PET-OMat-S (machine-learned potential) run on C54 TiGe2 in Fddd, (001) surface, 8.7 Å film finished: surface energy σ = 1.32 J m-2
GGA-PBEsol run on WRuO4 in P-42_1m finished: unit cell dimension a = 4.759 Å, cell parameter along the c axis = 5.669 Å
GGA-PBE run on HfNi4As2 in P4_2/mnm finished: enthalpy of formation = -0.49 eV/atom
GGA-PBE run on Ti5Ge3 in P6_3/mcm finished: electronic DOS in a window of about ±0.4 eV centered on the Fermi energy = 0.770 states/eV per atom
GGA-PBEsol run on RuCoSi2 in P4/mmm finished: elastic stiffness constant C33 = 444.9 GPa, elastic stiffness constant C44 = 78.74 GPa
rev-vdW-DF2 run on α-MoO3, freestanding sheet, 2 layers thick finished: valence band maximum below the vacuum level = 8.67 eV; vs measured: MoO3 (Pnma): ionisation energy 9.5 eV
PBE+D3(BJ) run on Bi4TeSe2 in C2/m finished: unit cell dimension a = 7.514 Å, b-axis lattice constant = 4.340 Å, cell parameter along the c axis = 13.60 Å, crystal density = 8.550 g cm⁻³, average nearest-neighbor distance = 2.993 Å, mean bond length at the Te site for 3-fold coordination = 3.228 Å
GGA-PBEsol run on GeSiN2O in P21, (001) surface, 9.6 Å film finished: average nearest-neighbor distance = 1.700 Å, slab thickness between the outermost nuclei = 7.931 Å, closest atom–atom distance = 1.660 Å
PET-OMat-S (machine-learned potential) run on ZrNiGe2 in Pmn2_1 finished: bulk modulus B = 102 GPa
GGA-PBEsol run on monoclinic Cd3TeO6, N_O (site 2 of 3), N doping level: 8.33% finished: unit cell dimension a = 5.540 Å, b-axis lattice constant = 5.664 Å, cell parameter along the c axis = 9.794 Å, average nearest-neighbor distance at the doped site = 2.013 Å, per-atom volume change ΔV/V0 = 0.776 %
GGA-PBE run on Ga2Al3As4Sb in R3m, (11-20) surface, 6.2 Å film finished: valence band maximum below the vacuum level = 5.13 eV
HSE run on Al4B24CN27 in P1 (remark: doubtful) finished: calculated widest band gap in the vicinity of the Fermi level = 2.507 eV
GGA-PBE run on SrHfCu2Sb4 in P4mm, V_Sr^{0}, calculated in a cell of 32 atoms finished: electronic DOS in a window of about ±0.4 eV centered on the Fermi energy = 0.435 states/eV per atom
HSE run on 3C-SiC, (110) surface, film thickness: 10.8 Å, termination: H finished: valence band maximum below the vacuum level = 5.73 eV
GGA-PBEsol run on ordered GaP0.75As0.25 in R3m finished: unit cell dimension a = 3.885 Å, cell parameter along the c axis = 38.04 Å
r²SCAN run on Ga3Ge2 in R-3m, (10-11) surface, d_slab = 7.9 Å finished: E_vac − EF = 4.24 eV